Computed values

Within rev-vdW-DF2, SiH₃CH₃(ads) → CH₃(ads) + SiH₃(ads) on NbSi₂(10-12) (Si termination, F precoverage 16.3 nm⁻²) (surface cell area 1.53 nm²) (remark: this method missed its lab check on clean surfaces' barriers; the surface itself rearranges; it may split as it lands; the layer has a lower arrangement that the search missed; the layer rearranges into a higher form than its reference, and a lower one may exist; may include a further rebuilding of the surface; a lower path, on which other bonds change too, may exist) is found to have an energy barrier for the surface reaction from the adsorbed initial state of 4.57 eV.
Within RPBE//rev-vdW-DF2, Mo(C6H6)(CO)3 adsorbed on Mo(110) precovered with 9.1 O per nm² (1.75 nm² cell) (remark: the same calculation in rev-vdW-DF2 missed its lab check on clean surfaces; it may split as it lands) is found to have an adsorption energy relative to that on the clean surface (positive = destabilized) of 1.03 eV.